The reaction Sn-O + CH3OH → Sn-OCH3 + H-O of one molecule with one Sn-O bond in amorphous SnO2 (at one 2.13 Å bond picked as typical, with the attacked Sn bonded to 6 O, and the leaving O to 3 Sn at angles of 99° and 105° to the bond, in the product) was studied in r²SCAN+rVV10 (remark: a learned potential made the glass; other bonds change too; the molecule falls apart with no barrier; the attacked bond doesn't fully break), where its internuclear distance r between the attacked tin and the leaving oxygen equals 2.10 angstrom, its distance between the attacked Sn and the O of the molecule equals 2.31 angstrom, its O(molecule)–H(transferred) distance equals 2.10 angstrom and its distance of the transferred hydrogen atom from the leaving oxygen atom equals 0.98 angstrom.